PET-OMAD-S (machine-learned potential) gives LuZnAl in Imma a shear modulus (Hill average) of 51.76 GPa, a Young's modulus (Hill average) of 128.3 GPa, a Poisson's ratio (Hill average) of 0.239, a longitudinal speed of sound in a polycrystal of 4.285 km/s, a transverse speed of sound in a polycrystal of 2.508 km/s and an elastic Debye temperature of 316.0 K. LDA gives Sn2Ge3Si3 in Amm2 a shear modulus (Hill average) of 48.52 GPa, a Young's modulus (Hill average) of 118.6 GPa, a Poisson's ratio (Hill average) of 0.222, a Vickers hardness (empirical estimate) of 7.327 GPa, a longitudinal speed of sound in a polycrystal of 5.337 km/s and a transverse speed of sound in a polycrystal of 3.189 km/s. MACE-MPA-0 (machine-learned potential) gives Y2Rh6BC in Fm-3m, #225 a shear modulus (Hill average) of 75.39 GPa, a Young's modulus (Hill average) of 198.4 GPa, an elastic constant C11 of 292.0 GPa, an elastic constant C12 of 123.1 GPa, an elastic constant C44 of 69.90 GPa and a Poisson's ratio (Hill average) of 0.316. PET-MAD-S 1.6 (machine-learned potential) gives Ga3Al3P2As4 in P3m1, #156 a shear modulus (Hill average) of 43.07 GPa, a Young's modulus (Hill average) of 107.5 GPa, an elastic constant C11 of 134.1 GPa, an elastic constant C12 of 47.26 GPa, an elastic constant C13 of 29.66 GPa and an elastic constant C33 of 157.3 GPa. MACE-MPA-0 (machine-learned potential) gives AgYZn4 in P6/mmm, #191 a shear modulus (Hill average) of 30.76 GPa, a Young's modulus (Hill average) of 79.88 GPa, an elastic constant C11 of 134.2 GPa, an elastic constant C12 of 48.56 GPa, an elastic constant C13 of 41.05 GPa and an elastic constant C33 of 83.10 GPa. PBEsol predicts that In2SnSe in I-42d, #122 has a shear modulus (Hill average) of 15.66 GPa, a Young's modulus (Hill average) of 41.50 GPa, an elastic constant C11 of 51.13 GPa, an elastic constant C12 of 34.15 GPa, an elastic constant C13 of 32.71 GPa and an elastic constant C33 of 54.83 GPa. PET-OMAD-S (machine-learned potential) gives Ta2VN3 in Cm, #8 a shear modulus (Hill average) of 213.5 GPa, a Young's modulus (Hill average) of 521.5 GPa, a Poisson's ratio (Hill average) of 0.222, a longitudinal speed of sound in a polycrystal of 6.874 km/s, a transverse speed of sound in a polycrystal of 4.111 km/s and an elastic Debye temperature of 629.4 K. PET-OMAD-S (machine-learned potential) gives NaLiTa2S4 in P-3m1, #164 a shear modulus (Hill average) of 51.84 GPa, a Young's modulus (Hill average) of 128.3 GPa, an elastic constant C11 of 178.5 GPa, an elastic constant C12 of 63.55 GPa, an elastic constant C13 of 35.00 GPa and an elastic constant C33 of 126.7 GPa. SevenNet-0 (machine-learned potential) gives Pb2Sb2O7 in C2/m a shear modulus (Hill average) of 9.87 GPa, a Young's modulus (Hill average) of 28.27 GPa, a Poisson's ratio (Hill average) of 0.432, a longitudinal speed of sound in a polycrystal of 3.669 km/s, a transverse speed of sound in a polycrystal of 1.273 km/s and an elastic Debye temperature of 161.3 K. PET-OMat-S+D3(BJ) (machine-learned potential) gives Rb2BaThS4 in P2/m, #10 a shear modulus (Hill average) of 20.11 GPa, a Young's modulus (Hill average) of 50.73 GPa, a Poisson's ratio (Hill average) of 0.262, a longitudinal speed of sound in a polycrystal of 3.762 km/s, a transverse speed of sound in a polycrystal of 2.137 km/s and an elastic Debye temperature of 223.9 K. PBEsol predicts that HfNi6Al in P-6m2, #187 has a shear modulus (Hill average) of 71.96 GPa, a Young's modulus (Hill average) of 192.7 GPa, an elastic constant C11 of 299.7 GPa, an elastic constant C12 of 157.0 GPa, an elastic constant C13 of 134.4 GPa and an elastic constant C33 of 347.8 GPa. PET-OMat-S (machine-learned potential) predicts that Zn4TeS3 in P63mc, #186 has a shear modulus (Hill average) of 27.87 GPa, a Young's modulus (Hill average) of 72.18 GPa, an elastic constant C11 of 96.73 GPa, an elastic constant C12 of 42.70 GPa, an elastic constant C13 of 32.50 GPa and an elastic constant C33 of 119.3 GPa. SevenNet-l3i5 (machine-learned potential) predicts that CuAg2SnTe4 in I-42m, #121 has a shear modulus (Hill average) of 11.33 GPa, a Young's modulus (Hill average) of 30.95 GPa, an elastic constant C11 of 45.41 GPa, an elastic constant C12 of 34.25 GPa, an elastic constant C13 of 34.26 GPa and an elastic constant C33 of 49.76 GPa. PET-MAD-S 1.6 (machine-learned potential) predicts that In4NAs2P in P3m1, #156 has a shear modulus (Hill average) of 28.28 GPa, a Young's modulus (Hill average) of 74.64 GPa, an elastic constant C11 of 104.8 GPa, an elastic constant C12 of 51.51 GPa, an elastic constant C13 of 43.89 GPa and an elastic constant C33 of 134.8 GPa. PET-OMat-S (machine-learned potential) gives NbAg2Au2 in Cm, #8 a shear modulus (Hill average) of 31.04 GPa, a Young's modulus (Hill average) of 86.19 GPa, a highest zone-centre vibration of the computed cell of 169.8 cm⁻¹, an energy of mixing from NbAu4 and NbAg4 in the I4/m structure of -45.37 meV/atom, a Poisson's ratio (Hill average) of 0.389 and a longitudinal speed of sound in a polycrystal of 3.602 km/s. PBEsol gives Cu2ZnSnS2Te2 in Fmm2, #42 a shear modulus (Hill average) of 24.20 GPa, a Young's modulus (Hill average) of 64.43 GPa, a highest zone-centre vibration of the computed cell of 280.8 cm⁻¹, a Poisson's ratio (Hill average) of 0.331, a longitudinal speed of sound in a polycrystal of 4.142 km/s and a transverse speed of sound in a polycrystal of 2.082 km/s.